Computed values

| Compound | Symmetry | System | observed | Functional | Remark | Result |
|---|---|---|---|---|---|---|
| ZrS2 (zirconium disulfide) | R-3m | - | ZrS2 (P-3m1): band gap = 1.82 eV | rVV10 | - | calculated bandgap 0.77 eV |
| Au2K3CsSb2 | Pm | neutral K self-interstitial, 32-atom cell, from the pure elements | - | vdW-DF3-opt2 | doubtful: it includes the strain energy of another functional's geometry | energy of formation 0.95 eV |
| stannite HgCu2SiTe4 | I-42m | Au replacing Hg, 1 in 5 | - | r2SCAN meta-GGA | - | a-axis length 6.124 angstrom; ⟨d⟩ from the doped site to its 4 NNs 2.735 angstrom; lattice volume change on a per-atom basis -0.947 % |
| NiY2Mg | P4/mmm | neutral Mg self-interstitial, 32-atom cell, from the pure elements | - | HSE06 hybrid DFT | doubtful: it includes the strain energy of another functional's geometry | energy of formation 0.95 eV |
| Nb2Ni2GeSi | P4mm | neutral He interstitial, 24-atom cell | - | SCAN+rVV10 | - | density of states within about 0.4 eV of the Fermi energy 0.607 states/eV per atom |
| ZnSc2Y | P4/mmm | neutral vacancy on the Zn sublattice, 32-atom cell, from the pure elements | - | GGA-PBEsol | - | energy of formation 1.61 eV |
| Bi2Sb2S3Se3 | - | free-standing 2D crystal | - | HSE06 hybrid DFT | doubtful | ionisation energy 5.95 eV |
| NiGe2 | Fm-3m | (311) surface, 8.5 Å film | - | GAM | - | workfunction 4.51 eV |
| La2Hf3O9 | I23 | Sc substituting for Hf, 1 in 6 | - | GGA-PBEsol | - | ΔE_sub 2.51 eV |
| Pt7CuBa4 | Cmm2 | close pair | - | r2SCAN meta-GGA | - | shortest Cu···Cu pair distance d_min 2.839 angstrom |
| CsK2Au2 | Cmc21 | (100) surface, 10.3 Å film | - | r2SCAN+SOC | - | density of states within about 0.2 eV of the Fermi energy 0.514 states/eV per atom |
| CaCuO2 | Cmmm | - | - | WC | doubtful: it includes the strain energy of another functional's geometry | E_form -1.76 eV/atom |
| (001)-oriented Y5AsSb4 surface | I4/mmm | 15.1 Å film | - | DFT-LDA | doubtful: it includes the strain energy of another functional's geometry | surface energy σ 0.76 J/m^2 |
| Pd7Fe5 | C2/m | - | - | GGA-PBEsol | - | V/N 13.5 Å³ per atom |
| BaPdAgSn2 | Cmme | Au substituting for Pd, 1 in 6 | - | HSE06 hybrid DFT | - | density of states within about 0.4 eV of the Fermi energy 0.416 states/eV per atom |
| GeAsSe | C2/m | free-standing 2D crystal, 3 layers | - | DFT-LDA | - | ionisation energy 4.62 eV |